{"compound": "adsorbate-free Mo (110) facet", "system": "surface Mo atom (bonded to 10 Mo, and to 2 C and Ru of the adsorbate; 0.1 Å above the adsorbate-free surface's top heavy atom; one of 2 alike) beside intact adsorbed RuCp2, coverage 0.89 per nm²", "method": "RPBE ΔSCF on r2SCAN+rVV10 geometries", "remark": "its lab check passed, but had no case like this; partly dissociated, with a bond stretched by over 18%", "core-level Mo 3d5/2 binding energy (from the Fermi level, calibrated to one measured line) [eV]": 227.80, "core-level Mo 3d5/2 binding-energy shift (relative to the substrate's own line) [eV]": -0.10}